DFT results

Calculations on As on N's site in h-BN (P63/mmc) with r²SCAN+rVV10 with HSE06 band edges yield a maximum stable charge state, q_max of 1 e and a lowest charge state that is stable of -1 e.
With DD-RSH-CAM, we obtain for barium replacing gallium in CuAu-I GaAlAs₂ (atomically ordered alloy) (remark: a charge may not be stable; this method missed its lab check) a maximum stable charge state, q_max of 1 e and a lowest charge state that is stable of -1 e.
Calculations on scandium replacing germanium in GeSi₃ (P4̄m2) (atomically ordered alloy) with DD-RSH-CAM (remark: this method missed its lab check) yield a maximum stable charge state, q_max of 1 e and a lowest charge state that is stable of -1 e.
With HSE06, we obtain for a magnesium interstitial defect in α-Si₃N₄ (remark: a further charge may be stable; a lower state may be missing; this method missed its lab check) a maximum stable charge state, q_max of 2 e and a lowest charge state that is stable of 0.00 e.
Calculations on tungsten replacing calcium in CaF₂ (Fm3̄m) with HSE06 (remark: a further charge may be stable; the carriers may be the host's own; a charge may not be stable) yield a maximum stable charge state, q_max of 4 e.
Calculations on silicon replacing tellurium in alpha-TeO₂ (P4₁2₁2) with r²SCAN with HSE06 band edges (remark: a further charge may be stable) yield a maximum stable charge state, q_max of 0.00 e and a lowest charge state that is stable of -2 e.
With DD-RSH-CAM, we obtain for a tantalum interstitial defect in monoclinic ZrO₂ (P2₁/c) (remark: a lower state may be missing; a further charge may be stable; this method missed its lab check) a maximum stable charge state, q_max of 5 e and a lowest charge state that is stable of 0.00 e.
With HSE06, we obtain for interstitial Mg in trigonal Te (P3121) (remark: a further charge may be stable; a lower state may be missing; this method missed its lab check) a maximum stable charge state, q_max of 2 e and a lowest charge state that is stable of 0.00 e.
With r²SCAN with HSE06 band edges, we obtain for boron replacing aluminum in GaAl₇N₈ (Cm) (atomically ordered alloy, substitution at the 4b Wyckoff site, 4 neighbouring N atoms, average site–N distance 1.89 Å) (remark: a charge may not be stable; a further charge may be stable) a maximum stable charge state, q_max of 1 e and a lowest charge state that is stable of 0.00 e.
With HSE06, we obtain for titanium replacing aluminum in Al₇BN₈ (Cm) (atomically ordered alloy, substitution at the 4b Wyckoff site, 4 neighbouring N atoms, average site–N distance 1.90 Å) (remark: this method missed its lab check) a maximum stable charge state, q_max of 1 e.
With r²SCAN+rVV10 with HSE06 band edges, we obtain for Hf on Ge's site in α-GeTe (R3m) (remark: a further charge may be stable; this method missed its lab check) a maximum stable charge state, q_max of 2 e and a lowest charge state that is stable of 0.00 e.
With DD-RSH-CAM, we obtain for sulfur replacing phosphorus in cubic InP (F4̄3m) (remark: this method missed its lab check) a maximum stable charge state, q_max of 1 e and a lowest charge state that is stable of 0.00 e.